DFT results

α-cristobalite SiO2(101) surface with 4.9 single silanol groups per nm², band of the Si-O stretch of O bonded to Hf and Si (mixed with the Hf-O stretch of O bonded to Hf and Si; one mode per cell) at the reacting site before the step O-HfI3* + H2S → O-HfI2(SH)* + HI (earlier: HfI4 binds at O-H and loses I as HI), A_cell = 1.6 nm² / rev-vdW-DF2 (remark: such values missed their lab check in r2SCAN+rVV10) / harmonic wavenumber 988 cm-1